Simulation summary

Calculations on LaNi₂SbC (space group Cmcm, no. 63) with MACE-MPA-0 (machine-learned potential) yield a formation energy of -0.3 eV per atom.
With r2SCAN+SOC, we obtain for Y₃Ir (space group Pnma, no. 62) (remark: doubtful: it includes the strain energy of another functional's geometry) a formation energy of -0.6 eV per atom.
With OFR2, we obtain for CuTeSe (space group P213) (remark: doubtful: it includes the strain energy of another functional's geometry) a formation energy of -0.1 eV per atom.
Calculations on Ba₄Pd₄LiAg₃Zn₄ (space group R3m, no. 160) with PET-OMat-S (machine-learned potential) yield a formation energy of -0.4 eV per atom.
Calculations on TiNbMo₄Ru₂ (space group R-3m, no. 166) with PET-OMAD-S (machine-learned potential) yield a formation energy of 0.0 eV per atom.
With GGA-PBEsol, we obtain for La₃Mn₄Sn₄ (space group Immm, no. 71) (remark: not the ground state) a formation energy of -0.3 eV per atom.
Calculations on a sheet of NbW2Mo2S10 (space group Cm) (1 layer) with r2SCAN+D3(BJ) yield a formation energy of -1.0 eV per atom.
With GGA-PBEsol, we obtain for ilmenite-type CdSnO₃ a formation energy of -1.5 eV per atom.
Calculations on NbRh₄Al₅ (space group P4/mmm, no. 123) with PET-MAD-S 1.6 (machine-learned potential) yield a formation energy of -1.0 eV per atom.
Calculations on NbBC (space group P-6m2, no. 187) with HSE06 yield a formation energy of -0.3 eV per atom.
Calculations on MgSnN₂ (space group I-42d, no. 122) with LDA (remark: doubtful: it includes the strain energy of another functional's geometry) yield a formation energy of -0.6 eV per atom.
Calculations on Mn₂Fe₃Pd (space group C2/m, no. 12) with HSE06 (remark: doubtful: it includes the strain energy of another functional's geometry) yield a formation energy of 0.4 eV per atom.
Calculations on Ni₁₂AlSi₃ (space group P4/mmm, no. 123) with SevenNet-l3i5 (machine-learned potential) yield a formation energy of -0.5 eV per atom.
Calculations on LaRhSi₂ (space group P2₁/m, no. 11) with OFR2 (remark: doubtful: it includes the strain energy of another functional's geometry) yield a formation energy of -0.9 eV per atom.
Calculations on MnFeAl (space group P4/nmm, no. 129) with GGA-PBEsol yield a formation energy of -0.2 eV per atom.
Calculations on Sc6PtSe5 (space group C2/m) with GGA-PBEsol yield a formation energy of -1.6 eV per atom.